DFT results

crystal & symmetry & case & method & remark & isotropic hf interaction constant a of ⁶⁹Ga [MHz] & ⁶⁹Ga anisotropic hyperfine parameter b (A∥ = a + 2b) [MHz] \\
\hline
wurtzite GaN & P63mc & Mn on Ga's site, charge +2, spin 1, about C3v symmetry, nucleus: Ga with 4 N at 1.94 to 1.96 Å, 5.53 Å from the atom with the most spin, mean of 6 alike & DD-PBE0 on HSE06 geometries & the isotropic part lacks core polarization & 0.72 & 0.15 \\